Computed values

Formula	Symmetry	System	Functional	Calculated band gap Eg [eV]
CN	Pnnm	+1% biaxial strain in the (010) plane	DD-r2SCANH	5.59
Mo5TaTi2	I4/mmm	-	r2SCAN meta-GGA	0.00
LaZn4	I4/mmm	-	DFT-LDA	0.00
HfV2Rh9	P-3m1	+1.6% biaxial strain in the (0001) plane	HSE06 hybrid DFT	0.00
AuGaNSr	P4/nmm	-	HSE06 hybrid DFT	0.00
H2MoSr2	Fmmm	-	HISS	0.00
Cd3HgS2Te2	P3m1	uniaxially strained by +1% along [0001]	HSEsol	0.41
AlC2GaTi6	Fm-3m	-	r2SCAN meta-GGA	0.00